{"formula": "monoclinic Ac2BiNiO6", "sg": "No. 12", "xc": "r²SCAN+U", "number of 6s electrons per bismuth atom in filled states": 1.4, "occupied Bi 6s band center relative to the Fermi level [eV]": -8.74, "number of 6p electrons per bismuth atom in filled states": 1.2, "occupied Bi 6p band center relative to the Fermi level [eV]": -5.13, "number of 3d electrons per nickel atom in filled states": 8.2, "occupied Ni 3d band center relative to the Fermi level [eV]": -3.36}
{"formula": "orthorhombic Ti2NbB4", "sg": "No. 71", "xc": "r2SCAN meta-GGA", "C11 [GPa]": 594, "C12 [GPa]": 134, "C13 [GPa]": 73.3, "C22 [GPa]": 458, "C23 [GPa]": 128, "C33 [GPa]": 531}
{"formula": "monoclinic C3H3O3N3", "sg": "No. 15", "xc": "r²SCAN+rVV10", "computed minimum direct band gap [eV]": 5.25}
{"formula": "orthorhombic Ta3VRu2", "sg": "No. 65", "xc": "r2SCAN meta-GGA", "elastic shear modulus [GPa]": 96.1, "Young's modulus [GPa]": 256, "Poisson ratio": 0.33, "crystal density [g/cm³]": 14.2, "bulk modulus under hydrostatic loading [GPa]": 254, "universal anisotropy index A^U": 0.28}
{"formula": "cubic TaRuIrZn", "sg": "No. 216", "xc": "r2SCAN meta-GGA", "electronic DOS at the Fermi energy [per eV per atom]": 0.062}
{"formula": "BaCoRuP2", "sg": "I-4m2", "xc": "r2SCAN meta-GGA", "remark": "metallic, and in good metals electrons carry most of the heat", "ratio of bulk modulus to shear modulus": 1.68, "longitudinal speed of sound [km/s]": 5.34, "transverse sound velocity [km/s]": 3.07, "average sound speed v_avg [km/s]": 3.41, "Debye temperature TD [K]": 382, "lower limit of lattice thermal conductivity [W m⁻¹ K⁻¹]": 0.90}
{"formula": "cubic TiTaMn4", "sg": "No. 216", "xc": "r2SCAN meta-GGA", "small-sphere absorption in water over the 400–700 nm range [μm²/μm³]": 10, "small-sphere absorption in water over the 700–1350 nm range [μm²/μm³]": 3.6}
{"formula": "LiSiTe2", "sg": "P-1", "xc": "r²SCAN+rVV10", "average QTAIM charge of Li [e]": 0.90, "average QTAIM charge of Si [e]": 0.69, "average QTAIM charge of Te [e]": -0.79}
{"formula": "orthorhombic YbPdGe2", "sg": "No. 71", "xc": "r2SCAN meta-GGA", "enthalpy of formation [eV atom⁻¹]": -0.71}
{"formula": "cubic Mn", "sg": "No. 229", "xc": "r2SCAN meta-GGA", "interband imaginary permittivity ε″ at 3 eV": 6.6, "interband imaginary permittivity ε″ at 5 eV": 10}
{"formula": "tetragonal ScZr2Cu3", "sg": "No. 123", "xc": "r2SCAN meta-GGA", "net spin moment [μ_B/atom]": 0.00}
{"formula": "monoclinic PtSnSe4", "sg": "No. 12", "xc": "r²SCAN+rVV10", "hole effective mass at 5 degrees from the direction perpendicular to the bc plane [m_e]": 0.19, "effective hole mass along a direction tilted 5° from the c axis [m_e]": 0.99, "hole effective mass along the b axis [m_e]": 1.2}